Crystal; System; Functional; Remark; Result
clean amorphous HfO2; butanethiol adsorbed, simulation cell cross-section 1.19 nm²; HSE06-D3(BJ)//r2SCAN+rVV10; "not checked against measurements; one patch of a glass that a learned potential made"; molecular E_ads, negative for exothermic adsorption -1.81 eV
Si(100)-(2×1), with one H on each dimer atom; ordered monolayer of the alkene C8H7F9 (Si-H* + R-CH=CH2 → Si-CH2CH2R*, R = 1H,1H,2H,2H-perfluorohexyl); rev-vdW-DF2; this kind of calculation missed its lab check; grafting density σ with the lower energy per molecule (tested at 2.26 and 3.38) 2.26 molecules/nm²